DFT results

[r²SCAN] monoclinic Al11La3 (C2/m, #12), Zn atom occupying an Al lattice site (ZnAl) (12-fold site), sublattice concentration 1/22: DOS near E_F (about ±0.4 eV) = 0.317 states/eV per atom
[rev-vdW-DF2] Si3CGe2 (Cm), N substituting for C (site 2 of 2), 1 in 6: DOS near E_F (about ±0.4 eV) = 0.091 states/eV per atom
[r²SCAN] hexagonal NiMnP (P-62m, #189): DOS near E_F (about ±0.4 eV) = 0.481 states/eV per atom, electron spin polarization in an energy window around E_F = -3.42 %, highest spin moment of any atom = 3.466 Bohr magnetons
[GGA-PBE] Ir2PtCu2Al3 (Cmm2), Mn substituting for Pt, 1 in 4: DOS near E_F (about ±0.4 eV) = 0.413 states/eV per atom, electron spin polarization in an energy window around E_F = -2.33 %, total magnetic moment per cell = 3.694 Bohr magnetons, highest spin moment of any atom = 3.315 Bohr magnetons
[LDA (VWN)] PdPtSiGe (Pmc21): DOS near E_F (about ±0.4 eV) = 0.275 states/eV per atom
[GGA-PBE] orthorhombic LaB4C2 (Amm2, #38), neutral La monovacancy (VLa), supercell size: 28 atoms: DOS near E_F (about ±0.4 eV) = 0.065 states/eV per atom
[r²SCAN] Sn2SiGe7 (Cm): DOS near E_F (about ±0.4 eV) = 0.029 states/eV per atom
[r²SCAN] tetragonal WGeSi (I4mm, #107): DOS near E_F (about ±0.4 eV) = 0.151 states/eV per atom
[r²SCAN+rVV10] trigonal ordered PtS0.5Se1.5 (P3m1, #156), P atom occupying a S lattice site (PS), sublattice concentration 1/4: DOS near E_F (about ±0.4 eV) = 0.187 states/eV per atom
[GGA-PBE] A15 RhNb3, neutral Nb monovacancy (VNb), supercell size: 32 atoms: DOS near E_F (about ±0.4 eV) = 0.970 states/eV per atom
[r²SCAN+rVV10] tetragonal Al2SbBi (P4mm, #99): DOS near E_F (about ±0.4 eV) = 0.175 states/eV per atom
[GGA-PBE] trigonal ordered Sn0.5Ge0.25Si0.25 (P3m1, #156), neutral Ge on the Si site (GeSi), supercell size: 36 atoms: DOS near E_F (about ±0.4 eV) = 0.262 states/eV per atom
[GGA-PBEsol] orthorhombic Zn2CuNi (Pmmm, #47), neutral Cu on the Ni site (CuNi), supercell size: 32 atoms: DOS near E_F (about ±0.4 eV) = 0.367 states/eV per atom
[GGA-PBE] Zr4InGa (P-6m2): DOS near E_F (about ±0.4 eV) = 0.958 states/eV per atom
[r²SCAN] Nb2CAs MAX phase (P63/mmc, #194), neutral As monovacancy (VAs), supercell size: 32 atoms: DOS near E_F (about ±0.4 eV) = 0.383 states/eV per atom
[rev-vdW-DF2] monoclinic ordered PdSe1.5S0.5 (P21, #4), Te atom occupying a S lattice site (TeS), sublattice concentration 1/4 (remark: doubtful): DOS near E_F (about ±0.4 eV) = 0.323 states/eV per atom